CuAuSn (space group I4mm) | HSE06 | bulk modulus B0 94 GPa
K2PdS3 (space group C2/m) | PBEsol | formation energy from the elements -0.65 eV/atom
NiAs-type scandium monotelluride | HISS | average DOS within approximately ±0.2 eV of the Fermi level 0.446 states/eV per atom
Pt6AuAs (space group Fm-3m) | r2SCAN | calculated bandgap 0.00 eV
NaLiBe2Sb2 (space group P-3m1), +3.6% uniaxial deformation along [11-20] | DD-RSH-CAM | calculated min. direct gap 1.684 eV
La2CaSnO6 (space group R-3) | HSEsol | calculated min. direct gap 6.015 eV
Sb3GaSe2S2Te2 (space group Cm) | r2SCAN+D3(BJ) | formation energy from the elements -0.31 eV/atom
PbGe8Si3 (space group P3m1) | HISS | calculated bandgap 0.21 eV
Mg2Pd3Si (space group R-3m) | r2SCAN | volumetric mass density 6.862 g/cm3 | avg. NN distance rNN 2.563 Å | cell parameter a 5.428 Å | cell parameter along the c axis 11.27 Å | average distance from the Pd site to its 12 nearest neighbors 2.802 Å
NaBaAgSnTe2S2 (space group C2) | LDA (remark: doubtful: it includes the strain energy of another functional's geometry) | mixing energy relative to NaBaAgSnS4 and NaBaAgSnTe4 in the I-4 structure 22.12 meV/atom
AcInF6 (space group R-3m), at 8 gigapascals | r2SCAN0 | calculated bandgap 8.96 eV
NiAgIn4 (space group P4/mmm) | r2SCAN (remark: without LO-TO splitting) | highest Γ-point phonon frequency 187 cm-1